DFT results

[DFT-LDA] Cs2K3CuBi2 (space group R3m) (remark: doubtful: it includes the strain energy of another functional's geometry): ΔH_mix relative to Cs5CuBi2 (R-3m) and K5CuBi2 (R-3m) = -13.28 meV atom⁻¹